Computed values

Calculations on In3Al2P4Sb (Imm2) (+1.6% uniaxial strain along [100]) with SevenNet-0 (machine-learned potential) yield an energy relative to the unstrained cell of 1.436 meV/atom and a uniaxial stress, positive in tension of 1.119 GPa.
Calculations on LaY2NC2 (P-3m1) with PBEsol yield a volume of 16.5 Å³ per atom.
Calculations on orthorhombic Al2BaTe4 (#66) with PET-OMAD-S (machine-learned potential) yield a lowest optical phonon at the zone centre (negative if imaginary) of 26.03 cm⁻¹.
With PBEsol, we obtain for monoclinic SnAg2MgSe3Te (#8) a shear modulus (Hill average) of 12.53 GPa, a Young's modulus (Hill average) of 34.62 GPa, a Poisson's ratio (Hill average) of 0.381, a longitudinal speed of sound in a polycrystal of 3.495 km/s, a transverse speed of sound in a polycrystal of 1.532 km/s and an elastic Debye temperature of 169.4 K.